Calculated properties

CaLaSe2 (space group I4_1/amd, No. 141), neutral La-on-Ca antisite defect, 32 atoms/cell / PBEsol / electronic DOS in a window of about ±0.4 eV centered on the Fermi energy: 0.410 states/eV per atom
Ag4AlCdIn2La2 (space group P4mm, No. 99) / HSE06 / electronic DOS in a window of about ±0.4 eV centered on the Fermi energy: 0.532 states/eV per atom
ordered SnS1.5Te0.5 (space group P3m1, No. 156), Br-on-S substitution (site 3 of 6), on 1 of 18 sublattice sites / rVV10 / electronic DOS in a window of about ±0.4 eV centered on the Fermi energy: 0.400 states/eV per atom
CoNi2PdTe6 (space group R3, No. 146) / PBEsol+SOC / electronic DOS in a window of about ±0.4 eV centered on the Fermi energy: 0.617 states/eV per atom
ordered Ga1.5Al0.5NSb (space group P1, No. 1), neutral Sb-site vacancy (next to 2 Al, 2 Ga and 4 Sb), 32 atoms/cell / r²SCAN+D3(BJ)-ATM / electronic DOS in a window of about ±0.4 eV centered on the Fermi energy: 0.171 states/eV per atom
Ca2PSb2Sc2 (space group I4/mmm, No. 139) / r²SCAN+D3(BJ) / electronic DOS in a window of about ±0.4 eV centered on the Fermi energy: 0.622 states/eV per atom
L12 Pt3In (space group Pm-3m), Pb substituting for In, 12.5% Pb / r²SCAN / electronic DOS in a window of about ±0.4 eV centered on the Fermi energy: 0.646 states/eV per atom
Mg14NiSn (space group P-6m2) / PBEsol / electronic DOS in a window of about ±0.4 eV centered on the Fermi energy: 0.384 states/eV per atom
Zr6AlC4 (space group P21/m), neutral C vacancy (site 1 of 2), 44-atom cell / HSE06 / electronic DOS in a window of about ±0.4 eV centered on the Fermi energy: 0.302 states/eV per atom
Cu3Mo3Pt2 (space group P-4m2, No. 115), Ir-on-Pt substitution (next to 8 Cu and 4 Mo), on 1 of 8 sublattice sites / r²SCAN / electronic DOS in a window of about ±0.4 eV centered on the Fermi energy: 0.610 states/eV per atom
NiRhSi2 (space group P4mm, No. 99) / r²SCAN / electronic DOS in a window of about ±0.4 eV centered on the Fermi energy: 0.364 states/eV per atom
Ag2AuIn (space group P4/mmm, No. 123), Pb-on-In substitution, on 1 of 8 sublattice sites / HSE06 / electronic DOS in a window of about ±0.4 eV centered on the Fermi energy: 0.276 states/eV per atom
Ba3Fe2InO9 (space group P-3m1, No. 164) / r²SCAN / electronic DOS in a window of about ±0.4 eV centered on the Fermi energy: 0.153 states/eV per atom / highest spin moment of any atom: 3.027 Bohr magnetons
AgCuSnTe3 (space group P2_1/m, No. 11), neutral Cu-site vacancy, 24 atoms/cell / r²SCAN (remark: doubtful: the cells may differ in a second way, such as a distortion that only some of them made, so their differences needn't come from the stated change) / electronic DOS in a window of about ±0.4 eV centered on the Fermi energy: 0.472 states/eV per atom
ordered Hf0.5Ti0.5MoN (space group Pm, No. 6), neutral Ti-on-Hf antisite defect, 24 atoms/cell / r²SCAN / electronic DOS in a window of about ±0.4 eV centered on the Fermi energy: 0.455 states/eV per atom
MoNb6Sn (space group Pm-3, No. 200), As-on-Sn substitution, on 1 of 4 sublattice sites / r²SCAN+SOC / electronic DOS in a window of about ±0.4 eV centered on the Fermi energy: 0.699 states/eV per atom
Bi2CaSn2 (space group Cmcm, No. 63) / MS-B86bl / electronic DOS in a window of about ±0.4 eV centered on the Fermi energy: 0.424 states/eV per atom
CN3Ti6V2 (space group Cm, No. 8), P-on-N substitution (site 2 of 3), 16.7% P doping / r²SCAN / electronic DOS in a window of about ±0.4 eV centered on the Fermi energy: 0.633 states/eV per atom
CaPtGeSi2 (space group I4mm) / BLYP / electronic DOS in a window of about ±0.4 eV centered on the Fermi energy: 0.286 states/eV per atom
Pd12Ti3Y (space group P4/mmm, No. 123) / mBEEF / electronic DOS in a window of about ±0.4 eV centered on the Fermi energy: 0.243 states/eV per atom
Mn2CoAl3 (space group P4/mmm), Sn substituting for Al (12-fold site), 1 in 12 / r²SCAN / electronic DOS in a window of about ±0.4 eV centered on the Fermi energy: 0.438 states/eV per atom / spin polarization near the Fermi level: -20.64 % / total spin magnetic moment of the cell: 21.02 Bohr magnetons / highest spin moment of any atom: 2.979 Bohr magnetons
NbTe3, sheet / r²SCAN / electronic DOS in a window of about ±0.4 eV centered on the Fermi energy: 0.418 states/eV per atom
AsCo2PSr (space group I4mm, No. 107), Ir-on-Co substitution, on 1 of 10 sublattice sites / PBEsol / electronic DOS in a window of about ±0.4 eV centered on the Fermi energy: 0.706 states/eV per atom / spin polarization near the Fermi level: 12.38 % / total spin magnetic moment of the cell: 2.755 Bohr magnetons / highest spin moment of any atom: 0.400 Bohr magnetons
CoGeMgRu (space group F-43m, No. 216), neutral Mg-site vacancy, 32 atoms/cell / r²SCAN+rVV10 / electronic DOS in a window of about ±0.4 eV centered on the Fermi energy: 0.693 states/eV per atom